First-principles data

Within AM05, As substituting for N in Ba2NH (P-3m1) (1 in 9) (remark: doubtful: it includes the strain energy of another functional's geometry) is found to have a substitution energy of 0.30 eV. Bi substituting for Te in VTeSe4 (C2/m) (1 in 6) was studied in DFT-r2SCAN (remark: doubtful: it includes the strain energy of another functional's geometry), where its substitution energy equals -0.41 eV.